DFT results

Crystal	Symmetry	System	Theory	Calculated bandgap [eV]
WTiO₅	I4mm	external pressure of 4 GPa	vdW-DF-cx	0.72
ScGa2Al3N6	Cm	-	AM05	3.19